Computed values

crystal  case  functional  remark  result
MeNH2 adsorbed on Si(111), with one H on each top Si atom  coverage 0.87 per nm², intact  rev-vdW-DF2//r2SCAN+rVV10  not checked against measurements  E_ads (negative for stable adsorption) -0.21 eV
the gas-phase dissociative electron attachment e⁻ + SiClBr → SiCl + Br⁻  -  ωB97M-V//ωB97X-D3(BJ)  not checked against measurements  reaction threshold energy from thermochemistry at 0 K 0.52 eV